First-principles data

DLPNO-CCSD(T)/CBS//B3LYP-D4 plus ωB97M-V/SMD solvation gives aqueous-phase B–F bond cleavage in [B(OH)3-F]⁻ by H2O with assistance from HF (3 further explicit waters, etchant at 1 mol/L, a second alternative to the lowest path found, dissociative path) (remark: this method missed its lab check) a ΔG‡ at 25 °C (maximum rise in G from the reactants or any prior minimum) of 47.1 kJ/mol. B2GP-PLYP-D3(BJ)//ωB97X-D3(BJ) predicts that the gas-phase dissociative electron attachment e⁻ + SeCl(NCO) → Se(NCO)⁻ + Cl (remark: not checked against measurements) has a thermodynamic energy threshold E_thr at 0 K of -0.15 eV.